Simulation summary

[HSE] 2H-AlN, W_Al, charge state +1, 2 unpaired electrons: shortest W–N distance around W (×3) = 1.97 Å, W–N bond-stretching force constant (3 nearest N neighbours) = 16.8 eV/Å², d(W–N) for the 4th nearest N atom = 2.08 Å, W–N stretching force constant for the 4th nearest N atom = 9.7 eV/Å²
[r²SCAN] BN in F-43m, cubic, W_B, charge state +1, 2 unpaired electrons: shortest W–N distance around W (×4) = 1.88 Å, W–N bond-stretching force constant (4 nearest N neighbours) = 30.0 eV/Å²